reaction Al(N(CH3)2)(CH3)* → Al(N(CH3)2)* + CH3* on Mo(110) by harmonic transition-state theory on rev-vdW-DF2 (remark: this method missed its lab check on barriers) => decadic logarithm of the forward rate coefficient in s⁻¹ at 200 °C 5.6, decadic logarithm of the forward rate coefficient in s⁻¹ at 300 °C 6.6, decadic logarithm of the forward rate coefficient in s⁻¹ at 400 °C 7.2, 300 °C reverse rate constant per site at unit coverages, log10(k/s⁻¹) 5.9
interstitial H in non-crystalline InGaZnO4, mean over samples by DD-PBE0 + transition-state theory with r2SCAN prefactors (remark: a learned potential made the glass; the activation energy is too high, to judge by measurements) => log10 D (cm²/s) at 100 °C, q = +1 -19.2, log10 D (cm²/s) at 200 °C, q = +1 -15.4, log10 D (cm²/s) at 300 °C, q = +1 -12.9, log10 D (cm²/s) at 400 °C, q = +1 -11.2
amorphous TiO2 with 4.1 OH per 100 Å² of surface, reaction Ru(tmm)(CO)3 → Ru(tmm)(CO)2* + CO (Ru(tmm)(CO)3 = tricarbonyl(trimethylenemethane)ruthenium) at a full inhibitor layer of 3-hexyne (bound by hexyne + H* → C6H11*; 2.7 per nm²), 1.46 nm² cell by r2SCAN+rVV10 (remark: not checked against measurements; one patch of a glass that a learned potential made) => adsorbed-product state energy with respect to the isolated reactants 1.73 eV, overall reaction energy, separated reactants to separated products 2.00 eV
Si_Ni substitutional defect in the first atomic layer of the Ni-terminated δ-Ni2Si(100) surface, axes b < a < c by BEEF-vdW on rescaled rev-vdW-DF2 geometries (remark: the same calculation in rev-vdW-DF2 missed its lab check on pure metals) => segregation energy relative to the equivalent site 4.4 Å below the surface (negative if this site is favored) -1.46 eV
hydroxylated (101) face of α-cristobalite (SiO2) bearing 4.9 Q³ silanols per nm², etch step (*O)3Si(OCH3) + H2O(g) → (*O)3Si(OH) + CH3OH(g) (H2O replacing OCH3), 1.63 nm² cell by r2SCAN+rVV10 => newly formed Si–O bond distance in the product state 1.63 Å
isolated system of one neutral potassium atom and one neutral niobium atom, lowest electronic state found, relative to the separate atoms by scalar-relativistic LDA (remark: not checked against measurements) => interatomic potential at 1.2 Å 54.32 eV, interatomic potential at 1.3 Å 36.01 eV, interatomic potential at 1.4 Å 23.81 eV, interatomic potential at 1.5 Å 15.54 eV, interatomic potential at 1.6 Å 9.954 eV, interatomic potential at 1.8 Å 3.766 eV
a-In–Ga–Zn–O with cation ratio In:Ga:Zn = 1:1:4, Zn atom (neighbours O at 1.94, 1.96 and 1.98 Å; H at 1.79 Å; nearest metal Zn at 2.81 Å; 1.79 Å from the defect) at interstitial H (charge 0; as H on metal; nearest metals Zn at 1.8 Å, Zn at 1.8 Å, Ga at 3.1 Å, In at 3.1 Å and Zn at 3.2 Å) by r²SCAN (remark: a learned potential made the glass; the structure isn't a minimum in HSE06; the isotropic part lacks core polarization; this form is never the stable one in HSE06) => isotropic ⁶⁷Zn hyperfine coupling constant -34.2 MHz, principal ⁶⁷Zn HFCC (smallest in magnitude) -23.2 MHz, principal ⁶⁷Zn hyperfine coupling constant of intermediate magnitude -34.8 MHz, principal ⁶⁷Zn hyperfine coupling constant of largest magnitude -44.7 MHz
monoclinic HfO2 (P21/c), Se substituting for O (Se_O), on the O site with 3 Hf neighbours at a mean 2.08 Å, net spin 0 μB at charge +4 and 1 μB at charge +3, in a metastable form at charge +4 by r²SCAN (remark: it has rearranged away from the named sites; one charge is never the lowest (negative U); such values missed their lab check) => spectral width of the emission at T = 0 K (e⁻ capture, initial q = +4) 0.55 eV
surface reaction CH3C(O)CHCCHC(ads) + O(ads) → CH2C(O)CHCCHC(ads) + OH(ads) on Ir(111) by harmonic transition-state theory on rev-vdW-DF2 (remark: this method missed its lab check on barriers; the barrier may be too low, as DFT didn't follow the whole path) => log10 of the forward rate constant in s⁻¹ at 200 °C, per site at unit coverages 2.1, log10 of the forward rate constant in s⁻¹ at 300 °C, per site at unit coverages 3.8, log10 of the forward rate constant in s⁻¹ at 400 °C, per site at unit coverages 5.0, 300 °C reverse rate constant per site at unit coverages, log10(k/s⁻¹) 5.5
wurtzite AlN alloyed with Y at 8.33% of the cation sites, (0001) film at -1% biaxial strain, one quasi-random Al44Y4N48 cell by r²SCAN (remark: not checked against measurements) => vL along c at constant D 10.27 km/s
bare Ru(0001), reaction Ti(NMe2)4 → Ti(NMe2)3* + NMe2* (Ti(NMe2)4 = tetrakis(dimethylamido)titanium), 1.01 nm² cell by optB88-vdW//r2SCAN+rVV10 (remark: r2SCAN+rVV10 missed its lab check on barriers; crowded by its periodic images) => activation energy Ea referenced to the adsorbed state 0.70 eV
SiH2N(CH3)2* dissociation into N(CH3)2* + SiH2* on the silicon-terminated (210) surface of HfSi (b < c < a setting) by optB88-vdW//rev-vdW-DF2 (remark: the same calculation in rev-vdW-DF2 missed its lab check) => forward activation barrier from the adsorbed reactant 0.83 eV
monoclinic Ga2O3, O self-interstitial neighboring an O self-interstitial (O_i–O_i), in its lowest form at each charge by DD-r2SCAN (remark: not checked against measurements) => relaxation volume of the defect with charge +2, electron chemical potential at the VBM 15.0 Å3, ΔV_rel (q = +2, EF = EC) 29.3 Å3, change in formation energy per unit tensile biaxial strain in the (001) plane for charge state +2 with the Fermi level at the valence band maximum -196 meV/%, dE_f/dε (uniaxial stress ∥ [100], tensile ε > 0, q = +2, EF = E_VBM) 2 meV/%
gas-phase formation of Sn(CH3)Cl3 and Al(CH3)2Cl from SnCl4 and Al(CH3)3 via ligand exchange by CCSD(T)//ωB97X-D3(BJ) (remark: not checked against measurements) => enthalpy change of the reaction at 298 K -108.6 kJ mol⁻¹
diamond cubic Si (Fd-3m), W migration by the interstitial mechanism, path: the lowest for long-range travel, charge +1 by HSE (remark: a change of spin could lower the barrier) => migration barrier 2.16 eV
amorphous Si3N4 with 4.3 NH2 and 4.3 NH per nm², bis(ethylcyclopentadienyl)ruthenium adsorbed on a full inhibitor layer of butyltrihydroxysilane (bound by Si(nBu)(OH)3 + NH2* → SiC4H11O3* + NH3; 3.4 per nm²), 1.16 nm² cell by transition-state theory on rev-vdW-DF2//r2SCAN+rVV10 (remark: not checked against measurements; one patch of a glass that a learned potential made; the slab has a lower form; with estimated vibrations) => Arrhenius parameter Ea of molecular desorption at 250 °C 0.75 eV, log10 of the first-order rate constant for molecular desorption in s⁻¹ at 150 °C 9.3, log10 of the first-order rate constant for molecular desorption in s⁻¹ at 250 °C 11.0, log10 of the first-order rate constant for molecular desorption in s⁻¹ at 350 °C 12.2
amorphous Al2O3 with 7.2 OH per 100 Å² of surface, reaction [C4H12NSi]* + Mo(C6H6)2 → [C4H12NSi]Mo(C6H6)* + C6H6 at a full inhibitor layer of bis(dimethylamino)dimethylsilane (bound by SiMe2(NMe2)2 + H* → SiC4H12N* + C2H7N; 1.8 per nm²), less one molecule per cell,, 1.11 nm² cell by r2SCAN+rVV10 (remark: an unconfirmed saddle; one patch of a glass that a learned potential made; the slab has a lower form) => length of the reacting Mo–N bond in the transition-state structure 2.49 Å, reacting molybdenum–carbon distance at the transition state, shortest of 6 2.26 Å, reacting Mo-C distance at the transition state, longest of 6 2.79 Å
a-In–Ga–Zn–O with cation ratio In:Ga:Zn = 10:1:1, Ga atom (bonded to 4 O at 1.83 to 1.88 Å), defect-free, quenched sample 4 by LAK on r2SCAN geometries (remark: such values missed their lab check; a learned potential made the glass) => NQCC C_Q for Ga-71 -9.6 MHz
wurtzite-structure AlN containing 16.7 at.% zinc and 8.33 at.% tantalum relative to total cations, stress-free, one quasi-random Al36Zn8Ta4N48 cell, uniform polarization reversal through the layered hexagonal structure by r2SCAN+rVV10 (remark: not checked against measurements) => polarization switching barrier 203.6 meV per formula unit, energy of the switched state relative to the initial state, with the dopant sites unchanged 2.5 meV per formula unit, Ps along c (ΔP/2) 131.1 μC/cm²
isolated system of one neutral argon atom and one neutral mercury atom, lowest electronic state found, relative to the separate atoms by scalar-relativistic LDA (remark: not checked against measurements) => interatomic potential at 1.3 Å 47.79 eV, interatomic potential at 1.4 Å 32.62 eV, interatomic potential at 1.5 Å 22.41 eV, interatomic potential at 1.6 Å 15.50 eV, interatomic potential at 1.8 Å 7.569 eV, interatomic potential at 2 Å 3.758 eV
BuPO3H2 adsorbed on Si0.5Ge0.5(100)-(2×1), with one H on each dimer atom, coverage 0.41 per nm², intact by r2SCAN+rVV10 (remark: one random arrangement of the alloy; at best metastable, as a reacted form is lower in r2SCAN+rVV10) => q_ads (Bader, net) -0.05 e, VL shift upon adsorption -0.15 eV
gas-phase reaction InMe2(O2CH) → InHMe2 + CO2 by transition-state theory on ωB97M(2)//PBE0-D3(BJ) (remark: not checked against measurements) => lg(k∞/s⁻¹) at T = 200 °C -3.7, lg(k∞/s⁻¹) at T = 300 °C -0.7, lg(k∞/s⁻¹) at T = 400 °C 1.4
fcc Rh, r2SCAN structure by r2SCAN + SOC => G/A (ballistic) across (001) 2.31 ×10¹⁵ S/m², G/A (ballistic) across (110) 2.26 ×10¹⁵ S/m², G/A (ballistic) across (111) 2.15 ×10¹⁵ S/m²
NiAl (Pm-3m), C_Ni–C_Ni pair (both C atoms off-center), CsCl type structure, 108-site supercell, 3.62 Å apart, on lattice sites 4.96 Å apart, sharing 1 host neighbour, each C beside 1 Ni and 4 Al by PBEsol on rescaled r2SCAN geometries (remark: not checked against measurements; the lone C has another site of nearly the same energy; may include binding to the vacancy beside C) => binding energy (positive for attraction) -0.009 eV